First-principles data

Calculations on the reaction Mo(C6H6)2 → C12H11Mo* + H* (by C-H scission) at a full inhibitor layer of acetic acid (bound by AcOH → C2H3O2* + ½ H2; 7.4 per nm²), less one molecule per cell, on bare W(110) (1.48 nm² cell) with r2SCAN+rVV10 (remark: not checked against measurements; a higher saddle may lie on the way; a lower path may exist; a spectator ligand has slipped on or left its metal; a structure isn't fully relaxed) yield an energy of the transition state with respect to the separated reactants of 4.01 eV and a ΔETS, inhibited minus uninhibited surface, each at its best site of 7.85 eV.
With r2SCAN, we obtain for hydrogen at an interstitial site in wurtzite beryllium oxide (ground-state configuration along the migration path) (remark: a rival form or path lies close; not checked against measurements) a charge-state +1 relaxation volume, Fermi level pinned to the valence band edge of 4.6 Å3 and a relaxation volume for q = +1, EF at the CBM of 12.5 Å3.
Calculations on SiH₃CH₃/C54-TiSi₂(111) (Si-terminated) with rev-vdW-DF2 yield a minimum adsorbate–surface Si–Ti distance of 3.13 Å, a minimum adsorbate–surface H–Ti distance of 1.91 Å, a C-H bond length of the adsorbed species of 1.10 Å, a C-Si bond length of the adsorbed species of 1.87 Å and a longest Si-H bond length in the adsorbate of 1.56 Å.
With r2SCAN+rVV10//rev-vdW-DF2, we obtain for the reaction Me-amd* → CH3NC(CH3)NCH2* + H* on Ru/Si-terminated CsCl-type RuSi(110) (Me-amd: N,N'-dimethylacetamidinate) (remark: not checked against measurements) a ΔE_rxn (species adsorbed separately) of 0.54 eV.
Calculations on wurtzite GaN doped with 16.7% Y on the cation sites ((0001) film, equibiaxial strain +3%, one SQS realization, cell contents Ga₄₀Y₈N₄₈) with PBEsol (remark: not checked against measurements) yield a lattice constant a of 3.386 Å and a c of 5.123 Å.
Calculations on SiBr4 adsorbed on bare Si(100), with buckled dimers (p(2×2)) (coverage 0.85 per nm², reacted: split into SiBr3 (on Si) and Br (on Si), 1 Br-Si bond opened) with rev-vdW-DF2//r2SCAN+rVV10 (remark: the same calculation in r2SCAN+rVV10 missed its lab check; other products may be lower) yield a reactive adsorption energy from the gas (negative if exothermic) of -2.73 eV.
Calculations on gaseous RuMe2 (name: dimethylruthenium) with CCSD(T)//ωB97X-D3(BJ) (remark: not checked against measurements; a ground state's spin is unsure) yield an EA_adiab of 1.14 eV and a negative-ion vertical detachment energy of 1.71 eV.
With optB88-vdW//PBE0-D3(BJ), we obtain for the gas-phase reaction Si(CH3)3(OC(CF3)(CHC(CF3)(O))) → Si(CH3)3(OC(CF3)(CHCO)) + CF3 (remark: not checked against measurements) a ΔrH(298 K) of 317.1 kJ mol⁻¹.
With ωB97M-V//ωB97X-D3(BJ), we obtain for the gas-phase ion-pair formation e⁻ + TaCl3(OMe) → TaCl2(OMe)⁺ + Cl⁻ + e⁻ (remark: not checked against measurements) a reaction threshold energy from thermochemistry at 0 K of 7.61 eV.
With DD-RSH-CAM, we obtain for silicon at an interstitial site in cristobalite-like germanium diselenide (I-42d) (remark: this charge state isn't settled) a shortest Si–Se separation, defect charge -4 of 2.28 Å.
Calculations on a free-standing (001) slab of polar orthorhombic (Pca21) Hf₀.₅Zr₀.₅O₂ with 6 cation layers (polar axis c, Hf and Zr in alternate planes, at +1.5% biaxial strain, with 1 × (OH⁻ added on the positive face and H⁺ added on the negative face) per 27 Å² cell) with one-shot HSE06 on r2SCAN+rVV10 orbitals and geometries (remark: not checked against measurements; sensitive to the arrangement of H; the k-mesh can miss a band edge) yield an ionisation potential at the positive polar surface of 7.44 eV, an ionization potential of the negatively polarized surface of 7.09 eV, an electron affinity χ of the positively poled surface of 2.24 eV, an EA of the negatively polarized surface of 1.90 eV and a calculated band-gap energy (counting any surface states) of 5.20 eV.
With LAK on r2SCAN geometries, we obtain for an O atom (bonded to 2 In and 2 Zn at 1.95 to 2.19 Å) in amorphous In-Ga-Zn oxide (In:Ga:Zn = 1:3:2) (defect-free, quenched sample 3) (remark: such values missed their lab check; a learned potential made the glass; the sign means little, as η is near 1) a ¹⁷O QCC (C_Q) of 1.75 MHz.
Calculations on a C atom (in CH3; bonded to 3 H, and to 2 Ru of the surface) of reacted SiMe3Cl (split into C2H6Si (on Ru), CH3 (on Ru) and Cl (on Al and Ru)) on bare RuAl(110) surface (θ = 1.00 nm⁻²) with RPBE ΔSCF on r2SCAN+rVV10 geometries (remark: its lab check passed, but had no case like this; other products may be lower) yield a C 1s BE (vs. EF, one-point calibration to experiment) of 283.90 eV.
With rev-vdW-DF2, we obtain for the reaction NiCp2* → Ni(cyclo[CCHCHCHCH])(Cp)* + H* on Ni/Si-terminated NiSi(111) a stretched C-H bond length in the TS geometry (bond breaking) of 1.59 Å, a ν‡ (magnitude of the imaginary frequency, fixed slab) of 694 1/cm, a net Bader charge on the adsorbate in the activated complex of -1.33 e and a change in forward activation energy on including zero-point energy of -0.16 eV.
Calculations on substitutional H at the O site in orthorhombic Hf₀.₅Zr₀.₅O₂ between TiN(111) electrodes with an excess of 5.6 O per nm² (1.2 Å from the outermost electrode layer at interface 2, site with 3 Ti + 1 Zr nearest neighbours, areal density 6.3×10¹³ cm⁻²) with r2SCAN (remark: one site in one model) yield a number of electrons transferred from the defect to the electrode (Bader) of 0.35, a nearest-neighbor distance of the H atom, to Ti of 2.04 Å and a net Bader charge of the H atom of -0.78 e.
With r2SCAN + T-matrix and Boltzmann transport, we obtain for Sb on Al's site in alpha-Al2O3 (R-3c) (charge +2, no free-carrier scattering, 1e20 defects/cm³, averaged over directions) (remark: this method missed its lab check on dopants that give free carriers; the defect's scattering is probably a little low) a phonon thermal conductivity at 300 K with defect-induced force-constant changes but no mass difference of 35.7 W/m-K.
Calculations on CH on Se's site in free-standing monolayer 2H-MoSe2 with HSE06 yield a ground-state charge for electron chemical potential at midgap of -1 e, a maximum stable defect charge q_max of 0.00 e and a most negative stable charge state of -1 e.
With HSE06 (relaxed in HSE06), we obtain for the molecular N₂ interstitial defect in a-InGaZnO₄ cooled at a rate of 270 K ps⁻¹ (void-adjacent site where it sits as molecular N₂ in charge state 0, one N bonded to In at 2.53 Å and the other to no metal, EF at the CBM, relative to N₂ gas) (remark: a learned potential made the glass; not checked against measurements; without dispersion; one site in one model) an E_form, charge state 0 of 0.60 eV.
With r2SCAN-D4//ωB97X-D3(BJ), we obtain for the gas-phase dissociation tBu-dad → (CH3)3CNCHCHN + tBu (parent molecule: 1,4-di-tert-butyl-1,4-diazabutadiene) (remark: not checked against measurements) a BDE at 0 K of 2.79 eV.
Calculations on SnO2 (P42/mnm) with Cl on 2.08% of the O sites (1.1×10²¹ cm⁻³) (periodic array of neutral dopants, at the undoped r2SCAN lattice, site symmetry mm2, no spin-orbit coupling) with r2SCAN (remark: not checked against measurements; another form is close in energy, and other methods may prefer it) yield a height of the Fermi level above the conduction band bottom in the undoped crystal with the same free-electron density and a uniform neutralising background of 1.297 eV.
With HSE06, we obtain for a Si vacancy near the interface of pseudomorphic Si₀.₇₅Ge₀.₂₅ on Si(001) (4.8 Å from interface 1 on the Si₀.₇₅Ge₀.₂₅ side, site with 4 Si neighbors) (remark: one site in one model; one charge is only metastable; the defect moves or rebonds away from this site; includes a wider rearrangement of the stack; this method missed its lab check; includes rebonding) an optical (vertical) defect level for charge +1 → 0, referenced to the valence band edge of Si₀.₇₅Ge₀.₂₅ of 0.07 eV and a total mass-weighted displacement, +1/0 of 27.2 amu^½ Å.
With transition-state theory with Eckart tunneling on PBE0-D3(BJ)//ωB97X-D3(BJ) (ωB97X-V for some structures), we obtain for the gas-phase formation of WH(O)F₃ and SiH₃SiH₂F from WOF₄ and Si₂H₆ via ligand exchange (remark: not checked against measurements) a decadic logarithm of the reaction rate constant in cm³ per molecule per second at 100 °C in the high-pressure limit of -25.5, a decadic logarithm of the reaction rate constant in cm³ per molecule per second at 200 °C in the high-pressure limit of -23.1, a decadic logarithm of the reaction rate constant in cm³ per molecule per second at 300 °C in the high-pressure limit of -21.5 and a decadic logarithm of the reaction rate constant in cm³ per molecule per second at 400 °C in the high-pressure limit of -20.3.
Calculations on SiMe4 adsorbed on Ru(0001), with a quarter layer of O in hcp hollows (2×2) (coverage 0.99 × 10¹⁴ cm⁻², molecular state) with rev-vdW-DF2 (remark: not checked against measurements) yield an Ead (negative values indicate attraction to the surface) of -0.65 eV.
Calculations on yttrium-doped AlN, rocksalt phase, doping level 41.7% of cation sites (cell and ions relaxed to zero stress, single Al₂₈Y₂₀N₄₈ SQS cell) with r2SCAN+rVV10 yield a CN_eff(Al) of 4.5, an average bond length of Al of 2.011 Å, a CN_eff(Y) of 5.6, an average bond length of Y of 2.344 Å, a CN_eff(N) of 4.2 and an average bond length of N of 2.096 Å.